Computed values

At the r²SCAN level, Fr2Pb(NO3)2Cl2 (I4_1/amd, #141) shows a theoretical E_g of 3.22 eV. At the r²SCAN level, Y2CuGaGe2 (Pmm2, #25) shows a bulk modulus of 92 GPa. According to r²SCAN, Sc2ZrNiAu2Al3 (Amm2, #38) has an unscreened Drude ħω_p of 3.29 eV, a smallest principal value of unscreened ħω_p of 2.46 eV, a ħω of the lowest plasmon of 14.00 eV, a plasmonic quality factor −ε_1/ε_2 at 633 nm of 0.01, a solar absorptance of an opaque sample of 43 % and a luminous transmittance T_lum for a 10 nm thin film of 25 %. At the r²SCAN level, DyRe2 (P6_3/mmc, #194) shows a smallest rhenium–rhenium separation d_min of 2.63 Å and a nearest-neighbour Dy–Re distance of 3.13 Å. At the r²SCAN level, Zr3TlIn2 (P4/mmm, #123) shows an average Bader charge of Zr of 0.91 e, an average Bader charge of Tl of -0.96 e and an average Bader charge of In of -0.88 e. At the r²SCAN+rVV10 level, LaCmCl6 (P-6, #174) shows a VB1–VB2 splitting in the spin channel of the VBM of 0.00 eV. According to r²SCAN, Ca4FeNi2C5 (C2/m) has a pressure coefficient of the band gap dE_g/dP of 10.1 meV/GPa, a theoretical derivative of the band gap with respect to ln V of -0.81 eV, a theoretical V(∂E_g^dir/∂V) of -0.91 eV, a log-log slope of magnetic moment versus volume of 0.65 and a hydrostatic bulk modulus of 79.9 GPa. According to r²SCAN, Ba3CuSn3 (C2/m, #12) has a number of 5p electrons per barium atom in filled states of 6.0, a DOS-weighted average of E − E_F over occupied Ba 5p states of -13.86 eV, a number of 3d electrons per copper atom in filled states of 9.8, a DOS-weighted average of E − E_F over occupied Cu 3d states of -2.49 eV, a number of 5s electrons per tin atom in filled states of 1.6 and a DOS-weighted average of E − E_F over occupied Sn 5s states of -6.89 eV. According to r²SCAN, Pt6TlSn (P4/mmm, #123) has a lightness in the CIE L*a*b* color space of 85, a CIELAB a* of -4, a b* of 6 and a metric chroma C*_ab of 7. According to r²SCAN shifted to the HSE06 gap, CsGdP4O12 (P2_1/c, #14) has an energy at which direct absorption first reaches 1 per micrometre of 7.58 eV, a theoretical offset of the absorption onset above the band gap of 0.01 eV, an energy at which direct absorption first reaches 10 per micrometre of 9.42 eV, a direct-transition absorption coefficient α(589 nm) of 0.00 per μm and an ideal solar cell efficiency for a 0.5 μm thick absorber with direct absorption only of 0.0 %. According to r²SCAN, Sc3Sn2 (P4/mbm, #127) has a free-carrier plasma frequency of 2.81 eV, an rms electron group velocity at E_F of 2.74 ×10⁵ m/s, a ρλ of 18.2 ×10⁻¹⁶ Ω m², a ħω_p,min of 1.87 eV, a plasma frequency along the direction where it is highest of 3.18 eV and a ρλ product along the best axis of 14.6 ×10⁻¹⁶ Ω m². At the r²SCAN level, La5CoZn2 (Pbam, #55) shows an interband ε_2 at 3 eV of 10 and an interband ε_2 at 5 eV of 5.0.